Simulation summary

[DFT (PBE)] tetragonal GaAlCu2S4 (space group I-4, tetragonal) (remark: doubtful: it includes the strain energy of another functional's geometry): energy relative to the composition-weighted average of CuAlS2 and CuGaS2 in their I-42d forms = 1.362 meV atom⁻¹